Simulation summary

crystal & symmetry & case & experimental value & method & remark & result \\
\hline
orthorhombic Al$_3$Rh$_4$Sc & Pmmm & - & - & DFT (r2SCAN) & - & density 7.961 g/cm³; mean distance to the nearest neighbour 2.592 Å; lattice constant a 3.073 Å; lattice constant b 4.273 Å; lattice constant c 8.538 Å; mean distance from the Al site to its 14 nearest neighbours 2.796 Å \\
orthorhombic NiPtSi$_4$ & P2$_1$2$_1$2 & - & - & DFT (r2SCAN) & - & density 6.830 g/cm³; mean distance to the nearest neighbour 2.353 Å; lattice constant a 5.573 Å; lattice constant b 5.817 Å; lattice constant c 5.492 Å; mean distance from the Si site to its 5 nearest neighbours 2.429 Å \\
orthorhombic C$_2$N$_2$S & Cmce & - & - & HSE06+D3 & - & density 1.373 g/cm³; mean distance to the nearest neighbour 1.262 Å; lattice constant a 8.868 Å; lattice constant b 7.060 Å; lattice constant c 13.00 Å; mean distance from the S site to its 2 nearest neighbours 1.689 Å \\
tetragonal Ge$_3$Pd$_4$Sr$_2$Zn & P$\bar{4}$m2 & - & - & DFT (r2SCAN) & - & density 7.456 g/cm³; mean distance to the nearest neighbour 2.693 Å; lattice constant a 4.423 Å; lattice constant c 10.06 Å; mean distance from the Ge site to its first shell of neighbours 2.538 Å \\
Zr4Cr2IrRh & P4/mmm & - & - & DFT-PBEsol & - & density 9.430 g/cm³; mean distance to the nearest neighbour 2.785 Å; lattice constant a 3.227 Å; lattice constant c 12.92 Å; mean distance from the Zr site to its 14 nearest neighbours 2.981 Å \\
tetragonal CdHfSe$_4$Zn & I$\bar{4}$ & - & - & hybrid DFT (HSE06) & - & density 5.595 g/cm³; mean distance to the nearest neighbour 2.510 Å; lattice constant a 5.914 Å; lattice constant c 11.41 Å; mean distance from the Hf site to its 4 nearest neighbours 2.515 Å \\
Ti2CoAg & I4/mmm & - & - & DFT-PBEsol & - & density 7.424 g/cm³; mean distance to the nearest neighbour 2.572 Å; lattice constant a 3.880 Å; lattice constant c 15.60 Å; mean distance from the Ag site to its 4 nearest neighbours 2.682 Å \\
BaCaIr3Rh & R-3m & - & - & DFT (r2SCAN) & - & density 12.40 g/cm³; mean distance to the nearest neighbour 2.859 Å; lattice constant a 5.389 Å; lattice constant c 27.38 Å; mean distance from the Ba site to its 16 nearest neighbours 3.240 Å \\
tetragonal MnSn$_2$ & I4/mmm & - & - & DFT-PBEsol & not the ground state & density 7.771 g/cm³; mean distance to the nearest neighbour 2.851 Å; lattice constant a 3.190 Å; lattice constant c 12.28 Å; mean distance from the Sn site to its 10 nearest neighbours 3.113 Å \\
rhombohedral Mg$_7$S$_5$SeTe & R3m & - & - & DFT (r2SCAN) & - & density 2.603 g/cm³; mean distance to the nearest neighbour 2.477 Å; lattice constant a 4.117 Å; lattice constant c 70.02 Å; mean distance from the Mg site to its 4 nearest neighbours 2.519 Å \\
tetragonal CGa$_2$Y$_4$ & I4/mmm & - & - & DFT (r2SCAN) & - & density 4.995 g/cm³; mean distance to the nearest neighbour 2.568 Å; lattice constant a 4.885 Å; lattice constant c 14.13 Å; mean distance from the Ga site to its 9 nearest neighbours 3.214 Å \\
trigonal Al$_2$InNP$_2$ & P3m1 & - & - & DFT (r2SCAN) & - & density 3.666 g/cm³; mean distance to the nearest neighbour 2.214 Å; lattice constant a 3.706 Å; lattice constant c 18.64 Å; mean distance from the P site to its 4 nearest neighbours 2.376 Å \\
monoclinic H$_{14}$O$_5$Sn$_6$ & C2 & at 3 GPa & - & r²SCAN+D3(BJ) & - & density 4.547 g/cm³; mean distance to the nearest neighbour 1.390 Å; mean distance from the Sn site to its first shell of neighbours 1.723 Å \\
cubic Cs$_2$I$_6$Zr & - & - & a = 11.613 Å (K2PtCl6 type) & DFT-PBEsol & - & density 4.848 g/cm³; mean distance to the nearest neighbour 3.119 Å; lattice constant a 11.53 Å; mean distance from the Zr site to its 6 nearest neighbours 2.846 Å \\
orthorhombic Au$_6$InSn & Cmmm & - & - & DFT (r2SCAN) & - & density 15.27 g/cm³; mean distance to the nearest neighbour 2.800 Å \\
rhombohedral Hg$_2$PbTe$_4$Zn & R3m & - & - & hybrid DFT (HSE06) & - & density 6.754 g/cm³; mean distance to the nearest neighbour 2.821 Å; lattice constant a 4.570 Å; lattice constant c 48.29 Å; mean distance from the Te site to its first shell of neighbours 2.851 Å \\